rhombohedral zinc hexafluorozirconate (space group No. 148) by CHGNet 0.3.0 (machine-learned potential) (remark: doubtful: the cell is unstable against strain in DFT) -> B0 9 GPa